First-principles data

When Br2FNp [R3m] is calculated with HSE06 hybrid DFT, the theoretical energy gap is 3.3 eV. We ran r2SCAN meta-GGA on Heusler Au2InLa and found that its bulk modulus B0 is 83 GPa. We ran r2SCAN meta-GGA on CClN2Pm [P21/m] and found that its energy separation between the two highest valence bands is 0.00 eV. We ran r2SCAN meta-GGA on Zn2AlCr3Se8 (zinc aluminum chromium selenide) [R-3m] and found that its modulus of rigidity (G) is 38.8 GPa, its Young's modulus E is 99.7 GPa, its Poisson's ratio (μ) is 0.29, its ρ is 5.35 g/cm3, its K is 77.4 GPa and its universal anisotropic index is 0.37. We ran r²SCAN+rVV10 on Rb2PmSmTe4 (rubidium promethium samarium telluride) [P2/m] and found that its mean net atomic charge of Rb from Bader analysis is 0.78 e, its mean net atomic charge of Pm from Bader analysis is 1.78 e, its mean net atomic charge of Sm from Bader analysis is 1.79 e and its mean net atomic charge of Te from Bader analysis is -1.28 e. We ran r2SCAN meta-GGA on magnesium silicide [P4/nmm] and found that its mean Bader atomic volume of magnesium is 7.0 Å³ and its mean Bader atomic volume of silicon is 45.7 Å³. We ran r2SCAN meta-GGA on BaAg2TiS4 (barium silver titanium sulfide) [I222] and found that its me*[001] is 0.52 m₀, its effective mass of electrons along the crystallographic a axis is 2.7 m₀ and its me* along b is 3.0 m₀. We ran r2SCAN meta-GGA on Mg5Ag2Ga2 intermetallic [C2/m] and found that its C44 is 21.8 GPa, its C55 is 25.7 GPa, its C66 is 41.9 GPa, its C15 is 1.3 GPa, its C25 is 3.3 GPa and its C35 is -19.6 GPa. We ran r2SCAN meta-GGA on Ca2PtAuAl4 intermetallic [Amm2] and found that its bulk modulus B0 is 66 GPa. We ran r2SCAN meta-GGA on CrRu3Si2 (chromium ruthenium silicide) [P4/mmm] and found that its electric field gradient Vzz at Cr is 2.45 ×10²¹ V/m², its (Vxx − Vyy)/Vzz at the Cr site is 0.00, its Cr quadrupolar coupling magnitude is 8.88 MHz, its highest ν_NQR(Cr) is 4.44 MHz, its electric field gradient Vzz at Si is -0.69 ×10²¹ V/m² and its (Vxx − Vyy)/Vzz at the Si site is 0.00. We ran r2SCAN meta-GGA on NaC3O3N3H3Cl [P63/mmc] and found that its C 2p orbital occupancy per atom is 1.7, its normalized first moment of the occupied C 2p projected density of states about the VBM is -6.88 eV, its O 2p orbital occupancy per atom is 4.7, its normalized first moment of the occupied O 2p projected density of states about the VBM is -3.05 eV, its N 2p orbital occupancy per atom is 3.9 and its normalized first moment of the occupied N 2p projected density of states about the VBM is -6.00 eV. When Sc2PdIn intermetallic [P4/mmm] is calculated with r2SCAN meta-GGA, the electric field gradient Vzz at Sc is 0.50 ×10²¹ V/m², the (Vxx − Vyy)/Vzz at the Sc site is 0.00, the Sc quadrupolar coupling magnitude is 2.67 MHz, the highest ν_NQR(Sc) is 0.572 MHz, the electric field gradient Vzz at Pd is 1.72 ×10²¹ V/m² and the (Vxx − Vyy)/Vzz at the Pd site is 0.00. We ran r²SCAN+U on EuFeO6Te [P-31c] and found that its Eu local moment is 6.04 μB, its Fe local moment is 3.99 μB and its O local moment is 0.07 μB. When Zr6TaIr5 intermetallic [Cmmm] is calculated with r2SCAN meta-GGA, the real part of the relative permittivity at 633 nm is -5.0 and the imaginary relative permittivity (2nk) at 633 nm is 26. When C3H10ClN3S [P-1] is calculated with r²SCAN+rVV10, the energy separation between the two highest valence bands is 0.06 eV. When La2RuPt3As4 (lanthanum ruthenium platinum arsenide) [P-4m2] is calculated with r2SCAN meta-GGA, the electric field gradient Vzz at La is -0.33 ×10²¹ V/m², the (Vxx − Vyy)/Vzz at the La site is 0.50, the La quadrupolar coupling magnitude is 1.63 MHz, the highest ν_NQR(La) is 0.340 MHz, the electric field gradient Vzz at Ru is -5.92 ×10²¹ V/m² and the (Vxx − Vyy)/Vzz at the Ru site is 0.00. When BaCuLaSSeTe [Pnma] is calculated with r²SCAN+rVV10, the hole effective mass along the c axis is 0.79 m₀, the hole eff. mass (a direction) is 1.9 m₀ and the m*h,b is 2.1 m₀. When FeTiWO6 (iron titanium tungsten oxide) [P42nm] is calculated with HSE06 hybrid DFT, the theoretical direct band gap is 1.62 eV and the theoretical energy gap including spin-orbit interaction is 1.53 eV. We ran r²SCAN+rVV10 on YScTe3 (yttrium scandium telluride) [P21/m] and found that its C11 is 61.6 GPa, its C12 is 20.4 GPa, its C13 is 23.2 GPa, its C22 is 73.6 GPa, its C23 is 20.0 GPa and its C33 is 62.8 GPa. We ran r2SCAN meta-GGA on TiRuRhSn intermetallic [F-43m] and found that its mean net atomic charge of Ti from Bader analysis is 1.48 e, its mean net atomic charge of Ru from Bader analysis is -0.96 e, its mean net atomic charge of Rh from Bader analysis is -0.97 e and its mean net atomic charge of Sn from Bader analysis is 0.44 e. When Li4Y3PuTe8 (lithium yttrium plutonium telluride) [R-3m] is calculated with r²SCAN+rVV10 shifted to the HSE06 gap, the long-wavelength index of refraction is 2.78, the high-frequency dielectric constant is 7.70, the refractive index at a wavelength of 589 nm is 3.18, the birefringence Δn at long wavelengths is 0.158, the optical birefringence at 589 nm is 0.376 and the absorption threshold for vertical transitions at α = 1 μm⁻¹ is 1.49 eV. We ran r2SCAN meta-GGA on Sc3Mg3Pt2 intermetallic [P-62m] and found that its electronic density of states at the Fermi level N(EF) is 0.64 per eV per atom. We ran r²SCAN+rVV10 on NaCdInBr4 [P21/m] and found that its formation energy per atom is -1.1 eV/atom. We ran r2SCAN meta-GGA on PbBiF7 [P21] and found that its E_hull is 0.0 meV/atom, its cohesion energy is 3.57 eV/atom, its ρ is 6.16 g/cm3 and its E_form (SOC) is -2.214 eV/atom.